Relaxed structures from a DFT study of B substituting for Si at the coincidence interface of Si-terminated CoSi2(111) with N-terminated wurtzite AlN(000-1)

They can include metastable forms and reference structures, such as a clean host or a free molecule. Learned potentials proposed many of the starting structures, and made any amorphous part.

A periodic cell (Al52BCo36N52Si71), relaxed in r2SCAN with the first 53 atoms held:
212
Lattice="11.2757 0 0 -5.6379 9.765 0 -1.1469 0.1713 22.6088" pbc="T T T"
Co 1.336 0.037 0.411
Co 5.09 0.062 0.425
Co 3.143 3.246 0.444
Co -0.554 3.274 0.433
Co -2.417 6.636 0.377
Co 5.113 6.554 0.401
Co 3.284 9.759 0.373
Co 6.971 3.286 0.582
Si -0.534 5.492 1.172
Si 3.195 5.456 1.185
Si 1.358 8.713 1.197
Si 5.07 2.213 1.343
Si 8.859 2.172 1.307
Si 6.989 5.485 1.274
Si 5.119 8.709 1.316
Si -2.42 8.757 1.317
Si 1.305 2.182 1.351
N 0.176 6.709 19.482
N 4.488 2.232 19.63
N 7.559 2.936 19.614
N -0.649 3.712 19.625
N 2.351 4.533 19.625
N 5.415 5.24 19.62
N -2.798 5.924 19.609
N 3.19 7.514 19.621
N -2.012 8.928 19.637
N 0.988 9.7 19.614
N 9.715 0.719 19.677
N 1.488 1.466 19.693
N -5.023 8.213 19.681
Al 6.229 1.706 20.177
Al 4.09 4 20.186
Al 7.144 4.7 20.184
Al -1.04 5.482 20.207
Al 1.856 6.281 20.202
Al -0.272 8.388 20.196
Al 3.259 0.918 20.273
Al -1.973 2.517 20.271
Al 1.117 3.248 20.291
Al 4.889 6.96 20.266
Al -3.301 7.631 20.295
Al 2.716 9.279 20.291
Al 0.179 0.21 20.4
Si 0.177 4.501 22.486
Si -5.459 7.832 22.547
Si 2.111 7.807 22.468
Si -1.71 7.852 22.473
Si -1.66 1.294 22.553
Si 2.057 1.276 22.568
Si 5.848 1.311 22.583
Si 3.943 4.515 22.59
Si -3.594 4.557 22.588
Co 0.189 6.721 22.59
Si -2.42 6.545 2.739
Si 1.337 6.531 2.711
Si 5.081 6.522 2.744
Si -0.537 3.223 2.779
Si 3.185 3.215 2.801
Si 6.961 3.23 2.848
Si 3.239 9.739 2.766
Si -4.305 9.757 2.8
Si -0.568 9.757 2.788
Co -0.511 5.438 3.425
Co 3.171 5.426 3.453
Co 6.966 5.467 3.518
Co 1.331 8.669 3.48
Co 1.322 2.134 3.641
Co 5.061 2.121 3.623
Co 8.864 2.12 3.558
Co -2.448 8.669 3.63
Co 5.107 8.651 3.604
Si -2.404 4.346 4.137
Si 5.063 4.352 4.186
Si 1.32 4.314 4.326
Si -0.537 7.579 4.331
Si 3.197 7.578 4.336
Si -0.551 1.026 4.426
Si 6.973 1.032 4.368
Si -4.319 7.589 4.44
Si 3.176 1.04 4.481
Si -0.514 5.372 5.718
Si 8.857 2.016 5.823
Si 3.133 5.366 5.766
Si 6.938 5.403 5.763
Si 1.34 8.609 5.822
Si 5.063 2.011 5.892
Si 1.306 2.051 5.946
Si -2.478 8.623 5.93
Si 5.105 8.605 5.927
Co -2.427 4.264 6.359
Co 5.053 4.261 6.434
Co 3.174 7.502 6.639
Co 1.291 4.317 6.698
Co -0.512 7.468 6.654
Co -0.61 0.945 6.803
Co 7.025 0.978 6.778
Co 3.144 0.951 6.895
Si 6.976 3.215 7.043
Co -4.343 7.49 7.019
Si -0.609 3.182 7.141
Si -2.415 6.359 7.112
Si 4.993 6.357 7.163
Si 3.2 3.191 7.253
Si -0.543 9.65 7.316
Si 1.336 6.46 7.557
Si 3.197 9.553 7.631
Si -4.394 9.682 7.814
Si -2.465 4.291 8.63
Si 5.243 3.942 8.704
Si 3.354 7.255 8.894
Si -1.009 7.512 8.867
Si 6.906 0.593 9.035
Si 1.626 4.333 8.967
Si -0.673 1.11 9.065
Co 7.167 2.86 9.239
B -4.584 7.919 9.171
Co -0.481 3.489 9.327
Co 5.514 6.183 9.296
Co -3.061 6.466 9.252
Co 3.428 2.805 9.442
Co -1.003 9.658 9.487
Co 1.746 6.33 10.102
Co 2.908 9.133 10.105
Si 5.475 1.928 10.332
Si 9.036 2.376 10.302
Si 7.047 4.84 10.284
Si 3.725 4.858 10.339
Si -0.97 5.491 10.252
Co -4.816 9.782 10.281
Si 1.197 2.486 10.407
Si -2.984 8.353 10.41
Si 4.993 8.014 10.473
Si 0.61 8.449 10.465
Si 2.993 0.946 10.579
N 6.074 1.857 12.125
N 9.215 2.494 12.099
N 1.093 3.165 12.148
N 4.033 4.278 12.114
N 7.102 4.844 12.104
N -1.078 5.528 12.079
N 1.911 6.3 12.204
N 4.998 7.256 12.163
N -3.126 7.89 12.192
N -0.076 8.548 12.184
N 2.784 9.352 12.209
N 0.244 0.303 12.306
N 3.222 1.067 12.372
Al -0.673 3.721 12.626
Al 9.764 0.738 12.725
Al 7.473 3.05 12.669
Al 2.282 4.575 12.737
Al 5.376 5.459 12.698
Al -2.811 6.082 12.656
Al 3.178 7.604 12.715
Al 6.743 0.131 12.765
Al 4.425 2.446 12.787
Al 0.236 6.778 12.756
Al -4.909 8.386 12.817
Al -1.822 9.097 12.813
Al 1.48 1.491 12.924
N 9.744 0.782 14.65
N 7.544 3.038 14.584
N -0.679 3.758 14.556
N 2.333 4.52 14.639
N 5.391 5.326 14.605
N -2.839 6.034 14.571
N 0.175 6.779 14.646
N 3.23 7.55 14.642
N 4.505 2.345 14.674
N -4.968 8.287 14.699
N -1.934 9.05 14.686
N 1.053 9.837 14.657
N 1.494 1.527 14.774
Al 6.243 1.81 15.243
Al -1.986 2.521 15.204
Al 7.126 4.794 15.194
Al -1.119 5.501 15.184
Al 1.934 6.289 15.202
Al 4.964 7.065 15.245
Al -0.216 8.543 15.244
Al 2.798 9.306 15.226
Al 0.185 0.267 15.289
Al 3.239 1.037 15.282
Al 1.042 3.281 15.264
Al 4.078 4.082 15.251
Al -3.244 7.776 15.252
N 6.244 1.761 17.141
N -1.979 2.501 17.118
N 4.087 4.031 17.148
N 7.128 4.753 17.106
N -1.117 5.476 17.074
N 1.934 6.268 17.094
N 4.957 7.024 17.146
N -3.276 7.74 17.146
N -0.25 8.512 17.12
N 2.783 9.281 17.134
N 0.182 0.243 17.186
N 3.223 0.993 17.175
N 1.056 3.26 17.158
Al 0.185 6.742 17.626
Al 4.507 2.262 17.733
Al 7.566 2.993 17.712
Al -0.677 3.743 17.726
Al 2.345 4.531 17.726
Al 5.402 5.275 17.721
Al -2.827 5.986 17.711
Al 3.213 7.528 17.717
Al -1.984 8.991 17.737
Al 1.042 9.753 17.716
Al 9.725 0.746 17.764
Al 1.482 1.495 17.774
Al -5.012 8.257 17.771

A periodic cell (Al52BCo36N52Si71), relaxed in r2SCAN with the first 53 atoms held:
212
Lattice="11.2757 0 0 -5.6379 9.765 0 -1.1469 0.1713 22.6088" pbc="T T T"
Co 1.336 0.037 0.411
Co 5.09 0.062 0.425
Co 3.143 3.246 0.444
Co -0.554 3.274 0.433
Co -2.417 6.636 0.377
Co 5.113 6.554 0.401
Co 3.284 9.759 0.373
Co 6.971 3.286 0.582
Si -0.534 5.492 1.172
Si 3.195 5.456 1.185
Si 1.358 8.713 1.197
Si 5.07 2.213 1.343
Si 8.859 2.172 1.307
Si 6.989 5.485 1.274
Si 5.119 8.709 1.316
Si -2.42 8.757 1.317
Si 1.305 2.182 1.351
N 0.176 6.709 19.482
N 4.488 2.232 19.63
N 7.559 2.936 19.614
N -0.649 3.712 19.625
N 2.351 4.533 19.625
N 5.415 5.24 19.62
N -2.798 5.924 19.609
N 3.19 7.514 19.621
N -2.012 8.928 19.637
N 0.988 9.7 19.614
N 9.715 0.719 19.677
N 1.488 1.466 19.693
N -5.023 8.213 19.681
Al 6.229 1.706 20.177
Al 4.09 4 20.186
Al 7.144 4.7 20.184
Al -1.04 5.482 20.207
Al 1.856 6.281 20.202
Al -0.272 8.388 20.196
Al 3.259 0.918 20.273
Al -1.973 2.517 20.271
Al 1.117 3.248 20.291
Al 4.889 6.96 20.266
Al -3.301 7.631 20.295
Al 2.716 9.279 20.291
Al 0.179 0.21 20.4
Si 0.177 4.501 22.486
Si -5.459 7.832 22.547
Si 2.111 7.807 22.468
Si -1.71 7.852 22.473
Si -1.66 1.294 22.553
Si 2.057 1.276 22.568
Si 5.848 1.311 22.583
Si 3.943 4.515 22.59
Si -3.594 4.557 22.588
Co 0.189 6.721 22.59
Si -2.41 6.577 2.747
Si 1.357 6.57 2.721
Si 1.359 0.032 2.795
Si 8.87 0.028 2.755
Si 5.099 0.05 2.775
Si -0.519 3.276 2.781
Si 3.221 3.27 2.799
Si 6.98 3.277 2.848
Si 5.109 6.567 2.752
Co -0.499 5.495 3.445
Co 3.213 5.481 3.447
Co 6.978 5.49 3.52
Co 1.338 8.72 3.495
Co 1.358 2.177 3.617
Co 5.096 2.182 3.639
Co 8.884 2.172 3.566
Co -2.393 8.725 3.599
Co 5.099 8.733 3.581
Si -2.389 4.392 4.185
Si 1.357 4.379 4.283
Si 5.09 4.397 4.294
Si 3.215 7.639 4.324
Si -4.294 7.657 4.329
Si -0.521 1.115 4.406
Si 7.011 1.103 4.388
Si -0.515 7.644 4.359
Si 3.226 1.097 4.469
Si 3.214 5.489 5.738
Si 8.908 2.171 5.828
Si -0.468 5.507 5.751
Si 6.968 5.527 5.771
Si 1.369 8.726 5.822
Si 1.389 2.139 5.899
Si 5.124 2.163 5.899
Si -2.37 8.714 5.889
Si 5.09 8.777 5.875
Co -2.398 4.431 6.424
Co 1.403 4.388 6.581
Co 5.086 4.425 6.623
Co 3.179 7.631 6.628
Co -4.297 7.706 6.652
Co 7.101 1.114 6.828
Co -0.507 1.152 6.827
Co -0.457 7.61 6.769
Co 3.238 1.033 6.917
Si -0.534 3.396 7.095
Si 7.033 3.354 7.088
Si 3.234 3.252 7.25
Si -2.419 6.532 7.188
Si 5.07 6.596 7.151
Si -0.433 9.794 7.328
Si 1.394 6.455 7.536
Si 3.313 9.674 7.553
Si -4.305 9.757 7.67
Si -2.404 4.182 8.728
Si 5.206 3.72 8.791
Si 1.52 4.168 8.838
Si -4.49 7.337 8.877
Si 3.212 7.364 8.906
Si 7.109 0.533 9.091
Si -0.595 0.916 9.071
Si -0.412 7.306 9.102
Co 7.161 2.782 9.22
Co -0.489 3.163 9.282
Co 5.062 5.889 9.253
Co 3.393 2.51 9.396
Co -2.525 6.319 9.399
Co -1.057 9.607 9.491
Co 3.401 9.417 10
Co 1.665 6.028 10.059
Si 6.999 4.917 10.17
Si 5.484 1.765 10.306
Si 9.004 2.121 10.301
Si -0.711 5.22 10.281
Si 1.194 2.373 10.425
Si 3.567 4.523 10.373
Co -4.92 9.502 10.361
Si 4.971 7.69 10.516
Si -3.016 8.158 10.514
Si 2.874 0.745 10.601
B -0.352 8.56 10.794
N 7.052 4.787 12.035
N 6.026 1.749 12.091
N 9.176 2.394 12.102
N 3.963 4.1 12.146
N -1.054 5.369 12.092
N 2.756 9.254 12.134
N 1.065 3.05 12.155
N 1.877 6.21 12.156
N 4.925 7.107 12.218
N -0.238 8.45 12.207
N 0.203 0.182 12.349
N -3.178 7.761 12.279
N 3.161 0.929 12.378
Al 7.432 2.98 12.607
Al -2.819 5.942 12.641
Al 9.713 0.634 12.721
Al -0.707 3.585 12.659
Al 5.318 5.313 12.682
Al 0.206 6.664 12.726
Al 3.116 7.518 12.702
Al 1.075 9.784 12.685
Al 4.372 2.309 12.786
Al 2.23 4.487 12.758
Al -4.979 8.26 12.845
Al 1.433 1.383 12.948
Al -1.94 9 12.928
N 7.504 2.968 14.546
N 9.706 0.707 14.65
N -0.706 3.673 14.576
N 5.354 5.236 14.598
N -2.863 5.943 14.569
N 0.145 6.716 14.625
N 3.185 7.481 14.632
N 1.016 9.751 14.601
N 4.465 2.253 14.671
N 2.293 4.454 14.652
N -5.011 8.201 14.723
N 1.46 1.454 14.792
N -1.984 8.974 14.76
Al 6.217 1.732 15.213
Al -2.027 2.449 15.198
Al 4.046 4.003 15.245
Al 7.093 4.715 15.186
Al -1.142 5.43 15.181
Al 1.897 6.226 15.206
Al 4.92 6.981 15.239
Al -0.241 8.475 15.249
Al 2.759 9.238 15.215
Al 0.145 0.192 15.296
Al 3.201 0.973 15.318
Al 1.011 3.209 15.281
Al -3.289 7.682 15.272
N 6.23 1.717 17.122
N -2.001 2.462 17.113
N 4.07 3.987 17.143
N 7.11 4.709 17.102
N -1.131 5.438 17.073
N 1.914 6.229 17.095
N 4.932 6.979 17.143
N -0.262 8.474 17.121
N 2.76 9.242 17.125
N 0.161 0.202 17.191
N 3.204 0.957 17.197
N 1.039 3.218 17.168
N -3.299 7.691 17.16
Al 0.169 6.706 17.63
Al 4.496 2.226 17.733
Al 7.548 2.955 17.709
Al -0.695 3.707 17.726
Al 2.33 4.495 17.727
Al 5.385 5.236 17.719
Al -2.843 5.943 17.714
Al 3.194 7.493 17.716
Al -2.002 8.951 17.738
Al 1.027 9.719 17.718
Al 9.705 0.711 17.762
Al 1.461 1.458 17.783
Al -5.034 8.216 17.771

A periodic cell (Al52BCo36N52Si71), relaxed in r2SCAN with the first 53 atoms held:
212
Lattice="11.2757 0 0 -5.6379 9.765 0 -1.1469 0.1713 22.6088" pbc="T T T"
Co 1.336 0.037 0.411
Co 5.09 0.062 0.425
Co 3.143 3.246 0.444
Co -0.554 3.274 0.433
Co -2.417 6.636 0.377
Co 5.113 6.554 0.401
Co 3.284 9.759 0.373
Co 6.971 3.286 0.582
Si -0.534 5.492 1.172
Si 3.195 5.456 1.185
Si 1.358 8.713 1.197
Si 5.07 2.213 1.343
Si 8.859 2.172 1.307
Si 6.989 5.485 1.274
Si 5.119 8.709 1.316
Si -2.42 8.757 1.317
Si 1.305 2.182 1.351
N 0.176 6.709 19.482
N 4.488 2.232 19.63
N 7.559 2.936 19.614
N -0.649 3.712 19.625
N 2.351 4.533 19.625
N 5.415 5.24 19.62
N -2.798 5.924 19.609
N 3.19 7.514 19.621
N -2.012 8.928 19.637
N 0.988 9.7 19.614
N 9.715 0.719 19.677
N 1.488 1.466 19.693
N -5.023 8.213 19.681
Al 6.229 1.706 20.177
Al 4.09 4 20.186
Al 7.144 4.7 20.184
Al -1.04 5.482 20.207
Al 1.856 6.281 20.202
Al -0.272 8.388 20.196
Al 3.259 0.918 20.273
Al -1.973 2.517 20.271
Al 1.117 3.248 20.291
Al 4.889 6.96 20.266
Al -3.301 7.631 20.295
Al 2.716 9.279 20.291
Al 0.179 0.21 20.4
Si 0.177 4.501 22.486
Si -5.459 7.832 22.547
Si 2.111 7.807 22.468
Si -1.71 7.852 22.473
Si -1.66 1.294 22.553
Si 2.057 1.276 22.568
Si 5.848 1.311 22.583
Si 3.943 4.515 22.59
Si -3.594 4.557 22.588
Co 0.189 6.721 22.59
Si -2.432 6.578 2.745
Si 1.334 6.562 2.717
Si 1.331 0.032 2.803
Si 5.076 0.049 2.773
Si -0.543 3.282 2.784
Si 3.187 3.26 2.804
Si 6.96 3.271 2.845
Si 5.078 6.563 2.753
Si 3.197 9.783 2.759
Co -0.524 5.505 3.469
Co 3.179 5.467 3.452
Co 6.955 5.485 3.506
Co 1.295 8.703 3.52
Co 1.312 2.175 3.637
Co 5.069 2.178 3.63
Co 8.859 2.164 3.564
Co -2.413 8.725 3.605
Co 5.061 8.732 3.582
Si -2.417 4.385 4.176
Si 1.319 4.373 4.317
Si 5.058 4.394 4.27
Si 3.178 7.624 4.331
Si -4.329 7.656 4.309
Si -0.562 1.106 4.435
Si 6.977 1.091 4.383
Si -0.565 7.643 4.397
Si 3.183 1.107 4.457
Si 6.904 5.514 5.743
Si 8.85 2.156 5.826
Si -0.52 5.519 5.781
Si 3.163 5.459 5.75
Si 1.303 2.136 5.938
Si 5.075 2.175 5.882
Si -2.44 8.726 5.895
Si 1.283 8.676 5.86
Si 5.01 8.774 5.886
Co -2.454 4.418 6.41
Co 1.314 4.405 6.638
Co 5.058 4.414 6.59
Co 3.108 7.591 6.633
Co -4.375 7.715 6.608
Co 7.035 1.087 6.806
Co -0.619 1.115 6.926
Co 3.166 1.061 6.856
Co -0.591 7.586 7.006
Si 6.991 3.34 7.085
Si -0.61 3.369 7.102
Si -2.563 6.509 7.108
Si 5.032 6.578 7.138
Si 3.182 3.275 7.247
Si 5.11 0.068 7.294
Si 1.301 6.464 7.609
Si 3.194 9.607 7.596
Si -4.363 9.763 7.704
Si -2.387 4.289 8.724
Si 5.184 3.764 8.769
Si 1.514 4.199 8.928
Si 3.281 7.227 8.878
Si -4.414 7.388 8.855
Si 6.953 0.529 9.042
B -0.244 7.104 9.083
Si -0.742 0.796 9.191
Co 7.15 2.802 9.235
Co -0.517 3.158 9.286
Co 5.17 5.939 9.261
Co -2.204 6.559 9.265
Co -0.975 9.144 9.339
Co 3.35 2.622 9.393
Co 1.597 6.236 10.124
Co 2.963 9.104 10.127
Si 7.032 4.956 10.161
Si -0.596 5.285 10.247
Co -4.736 9.563 10.24
Si 5.408 1.762 10.273
Si 8.988 2.192 10.309
Si 3.589 4.655 10.346
Si 1.209 2.293 10.385
Si 3.08 0.741 10.525
Si 4.999 7.818 10.485
Si -2.939 8.178 10.51
Si 0.706 8.339 10.478
N 7.123 4.819 12.008
N 6.06 1.754 12.068
N 9.21 2.394 12.098
N 1.111 3.03 12.124
N 4.012 4.139 12.112
N -0.992 5.382 12.067
N 1.946 6.201 12.22
N 4.997 7.155 12.186
N -0.039 8.457 12.174
N 2.806 9.259 12.22
N 0.268 0.189 12.289
N 3.259 0.927 12.336
N -3.102 7.76 12.258
Al 7.463 2.992 12.589
Al -0.653 3.592 12.634
Al -2.745 5.952 12.644
Al 9.788 0.646 12.722
Al 5.372 5.351 12.651
Al 3.192 7.515 12.736
Al 4.423 2.333 12.772
Al 2.277 4.463 12.752
Al 0.266 6.679 12.752
Al -4.898 8.279 12.825
Al -1.784 8.986 12.835
Al 1.124 9.818 12.761
Al 1.516 1.368 12.906
N 7.539 2.979 14.533
N 9.76 0.713 14.645
N -0.664 3.675 14.559
N 2.334 4.447 14.647
N 5.398 5.25 14.576
N -2.815 5.946 14.563
N 0.187 6.714 14.646
N 4.51 2.269 14.659
N 3.237 7.483 14.653
N -4.957 8.213 14.706
N -1.916 8.976 14.698
N 1.066 9.776 14.652
N 1.515 1.448 14.758
Al 6.253 1.754 15.227
Al -1.988 2.456 15.187
Al 4.087 4.013 15.237
Al 7.132 4.727 15.177
Al -1.1 5.427 15.184
Al 1.94 6.221 15.207
Al 4.975 6.991 15.238
Al -3.229 7.699 15.245
Al -0.197 8.479 15.25
Al 2.81 9.245 15.227
Al 0.199 0.199 15.288
Al 3.253 0.967 15.288
Al 1.052 3.2 15.266
N 6.251 1.728 17.13
N -1.98 2.464 17.106
N 4.093 3.993 17.138
N 7.133 4.715 17.095
N -1.108 5.436 17.075
N 1.939 6.229 17.097
N 4.963 6.983 17.141
N -3.268 7.699 17.142
N -0.239 8.477 17.122
N 2.789 9.245 17.132
N 0.189 0.206 17.184
N 3.231 0.956 17.177
N 1.062 3.215 17.158
Al 0.191 6.708 17.628
Al 4.513 2.23 17.731
Al 7.569 2.962 17.71
Al -0.673 3.705 17.724
Al 2.35 4.494 17.724
Al 5.406 5.239 17.719
Al -2.821 5.949 17.709
Al 3.219 7.494 17.715
Al -1.978 8.954 17.736
Al 1.048 9.724 17.716
Al 9.73 0.715 17.761
Al 1.488 1.458 17.778
Al -5.006 8.22 17.767

A periodic cell (Al52BCo36N52Si71), relaxed in r2SCAN with the first 53 atoms held:
212
Lattice="11.2757 0 0 -5.6379 9.765 0 -1.1469 0.1713 22.6088" pbc="T T T"
Co 1.336 0.037 0.411
Co 5.09 0.062 0.425
Co 3.143 3.246 0.444
Co -0.554 3.274 0.433
Co -2.417 6.636 0.377
Co 5.113 6.554 0.401
Co 3.284 9.759 0.373
Co 6.971 3.286 0.582
Si -0.534 5.492 1.172
Si 3.195 5.456 1.185
Si 1.358 8.713 1.197
Si 5.07 2.213 1.343
Si 8.859 2.172 1.307
Si 6.989 5.485 1.274
Si 5.119 8.709 1.316
Si -2.42 8.757 1.317
Si 1.305 2.182 1.351
N 0.176 6.709 19.482
N 4.488 2.232 19.63
N 7.559 2.936 19.614
N -0.649 3.712 19.625
N 2.351 4.533 19.625
N 5.415 5.24 19.62
N -2.798 5.924 19.609
N 3.19 7.514 19.621
N -2.012 8.928 19.637
N 0.988 9.7 19.614
N 9.715 0.719 19.677
N 1.488 1.466 19.693
N -5.023 8.213 19.681
Al 6.229 1.706 20.177
Al 4.09 4 20.186
Al 7.144 4.7 20.184
Al -1.04 5.482 20.207
Al 1.856 6.281 20.202
Al -0.272 8.388 20.196
Al 3.259 0.918 20.273
Al -1.973 2.517 20.271
Al 1.117 3.248 20.291
Al 4.889 6.96 20.266
Al -3.301 7.631 20.295
Al 2.716 9.279 20.291
Al 0.179 0.21 20.4
Si 0.177 4.501 22.486
Si -5.459 7.832 22.547
Si 2.111 7.807 22.468
Si -1.71 7.852 22.473
Si -1.66 1.294 22.553
Si 2.057 1.276 22.568
Si 5.848 1.311 22.583
Si 3.943 4.515 22.59
Si -3.594 4.557 22.588
Co 0.189 6.721 22.59
Si 1.345 6.555 2.726
Si 1.338 0.03 2.795
Si 5.086 0.043 2.778
Si 8.868 0.021 2.753
Si -0.536 3.261 2.78
Si 3.197 3.254 2.806
Si -2.42 6.568 2.752
Si 5.094 6.556 2.758
Si 6.969 3.27 2.853
Co -0.508 5.467 3.443
Co 3.194 5.462 3.452
Co 6.967 5.482 3.526
Co 1.337 8.712 3.476
Co 1.322 2.168 3.643
Co 5.076 2.173 3.635
Co 8.871 2.159 3.578
Co -2.42 8.725 3.584
Co 5.091 8.724 3.594
Si -2.404 4.378 4.203
Si 1.342 4.361 4.329
Si 5.074 4.386 4.295
Si -4.305 7.65 4.349
Si -0.533 7.63 4.306
Si 3.202 7.622 4.321
Si -0.545 1.098 4.45
Si 6.984 1.091 4.382
Si 3.194 1.096 4.474
Si -0.491 5.472 5.747
Si 8.874 2.152 5.843
Si 3.185 5.457 5.75
Si 6.952 5.51 5.779
Si 1.343 8.71 5.801
Si 1.33 2.12 5.946
Si 5.079 2.148 5.9
Si -2.414 8.716 5.873
Si 5.066 8.762 5.9
Co -2.415 4.407 6.452
Co 5.064 4.409 6.614
Co -0.495 7.604 6.618
Co 3.159 7.595 6.615
Co 1.372 4.377 6.669
Co -4.312 7.699 6.691
Co 7.044 1.089 6.804
Co 3.176 1.04 6.898
Co -0.588 1.102 6.941
Si 7.007 3.334 7.091
Si -0.563 3.361 7.155
Si -2.424 6.531 7.163
Si 5.065 6.578 7.158
Si 3.207 3.24 7.319
Si -0.529 9.752 7.34
Si 1.302 6.495 7.486
Si 3.195 9.607 7.58
Si -4.324 9.766 7.77
Si 5.205 3.727 8.774
Si -2.404 4.17 8.752
Si 3.203 7.249 8.866
Si -0.701 7.407 8.883
Si 6.936 0.557 9.021
Si 1.42 4.275 8.962
Si -4.513 7.447 8.967
Si -0.774 0.756 9.208
Co 7.147 2.769 9.24
Co -0.491 3.09 9.335
Co 5.051 5.905 9.268
Co 3.464 2.366 9.445
Co -2.583 6.314 9.379
Co -1.091 9.67 9.523
Co 1.389 6.392 10.039
Co 2.885 9.1 10.138
Si 6.987 4.917 10.181
Si 8.961 2.161 10.331
Si 3.589 4.462 10.342
Si -0.726 5.274 10.269
Co -4.753 9.571 10.258
Si 5.482 1.805 10.373
Si 1.335 2.248 10.392
Si 4.917 7.825 10.492
Si -2.865 8.311 10.452
Si 0.559 8.508 10.527
B 2.979 0.78 10.77
N 7.065 4.807 12.038
N 6.047 1.78 12.136
N 9.178 2.395 12.113
N 1.103 3.039 12.117
N 3.966 4.127 12.12
N -1.038 5.384 12.087
N 1.898 6.22 12.182
N 4.959 7.162 12.186
N -3.105 7.797 12.212
N -0.088 8.499 12.233
N 2.766 9.27 12.233
N 0.237 0.199 12.28
N 3.197 0.941 12.303
Al 7.444 3.011 12.637
Al -0.671 3.589 12.626
Al -2.795 5.978 12.615
Al 9.76 0.646 12.732
Al 2.232 4.488 12.748
Al 5.328 5.354 12.653
Al 0.229 6.696 12.743
Al 3.146 7.518 12.731
Al 4.369 2.326 12.786
Al -4.912 8.286 12.799
Al -1.834 9.023 12.842
Al 1.102 9.837 12.812
Al 1.479 1.377 12.911
N 7.523 2.988 14.564
N -0.683 3.679 14.556
N 2.309 4.462 14.644
N 5.367 5.254 14.577
N -2.844 5.963 14.55
N 0.162 6.723 14.643
N 9.74 0.716 14.652
N 4.478 2.27 14.669
N 3.21 7.489 14.651
N -4.977 8.218 14.69
N -1.944 8.995 14.706
N 1.048 9.787 14.685
N 1.489 1.456 14.764
Al 6.228 1.766 15.243
Al -2.002 2.462 15.195
Al 4.06 4.02 15.239
Al 7.11 4.742 15.178
Al -1.126 5.436 15.171
Al 1.914 6.232 15.208
Al 4.952 6.999 15.23
Al -3.252 7.708 15.241
Al 2.793 9.249 15.238
Al 0.18 0.2 15.287
Al 3.224 0.974 15.303
Al 1.03 3.21 15.265
Al -0.224 8.486 15.251
N 6.237 1.735 17.141
N -1.989 2.467 17.113
N 4.08 3.997 17.14
N 7.12 4.722 17.096
N -1.123 5.44 17.068
N 1.925 6.234 17.098
N 4.951 6.988 17.137
N -3.282 7.704 17.141
N -0.254 8.48 17.125
N 2.779 9.248 17.14
N 0.178 0.207 17.185
N 3.216 0.961 17.187
N 1.05 3.22 17.158
Al 0.177 6.711 17.626
Al 4.5 2.235 17.735
Al 7.559 2.968 17.71
Al -0.683 3.711 17.723
Al 2.338 4.499 17.724
Al 5.395 5.244 17.717
Al -2.832 5.954 17.707
Al 3.209 7.496 17.715
Al -1.991 8.957 17.737
Al 1.036 9.727 17.715
Al 9.721 0.717 17.763
Al 1.474 1.463 17.779
Al -5.017 8.223 17.767
